An ultrathin sheet of orthorhombic InGaSe3 (Cmc21) (1 layer) was studied in HSEsol, where its electron affinity (EA) equals 4.61 eV.
A (100)-oriented surface of orthorhombic AlBP2 (Pmn21) (12.1 Å film) was studied in r2SCAN+D3(BJ), where its electron affinity (EA) equals 3.84 eV.
A (010)-oriented surface of monoclinic Ca2CrNbO6 (P21/c) (11.0 Å film) was studied in r2SCAN+rVV10 (remark: not the ground state), where its electron affinity (EA) equals 3.37 eV.
An ultrathin sheet of trigonal LaPtI (P-3m1) (1 layer) was studied in LDA+SOC, where its electron affinity (EA) equals 4.16 eV.
A sheet of MnAs2F12 was studied in HSE06, where its electron affinity (EA) equals 5.20 eV.
A (100)-oriented surface of monoclinic InAl4As3Sb2 (C2) (14.1 Å film) was studied in PBEsol, where its electron affinity (EA) equals 4.47 eV.
A (010)-oriented surface of orthorhombic Y2S3 (yttrium(III) sulfide) (Pnma) (3.8 Å film) was studied in LDA, where its electron affinity (EA) equals 4.05 eV.
Within r2SCAN+rVV10, a (111)-oriented surface of cubic Sc2CrH6 (Fm-3m) (11.2 Å film) is found to have an electron affinity (EA) of 2.26 eV.
Within HISS, a (010)-oriented surface of monoclinic Sr2ZrSnO6 (P21/c) (11.5 Å film) is found to have an electron affinity (EA) of 2.45 eV.
A (100)-oriented surface of tetragonal ordered In0.8Ga0.2As (I-4) (9.5 Å film) was studied in PBEsol+D3, where its electron affinity (EA) equals 3.87 eV.
An ultrathin sheet of monoclinic In2Sb4Te9 (Cm) (2 layers) was studied in r2SCAN+D4 (remark: doubtful), where its electron affinity (EA) equals 4.77 eV.
Within HSE06, a (110)-oriented surface of orthorhombic Tl2Cu2SnSe4 (Fmm2) (12.0 Å film) is found to have an electron affinity (EA) of 4.43 eV.
Within TASK, an ultrathin sheet of ZnPS3 is found to have an electron affinity (EA) of 2.72 eV.
Within r2SCAN+rVV10, a (001)-oriented surface of tetragonal LuPO4 (lutetium orthophosphate) (I41/a) (5.5 Å film) is found to have an electron affinity (EA) of 2.19 eV.
Within HISS, a (11-20)-oriented surface of trigonal YAgSe2 (P-3m1) (8.0 Å film) is found to have an electron affinity (EA) of 3.42 eV.
A (010)-oriented surface of orthorhombic ordered PbSe0.6Te0.4 (Immm) (6.3 Å film) was studied in HSE06, where its electron affinity (EA) equals 3.17 eV.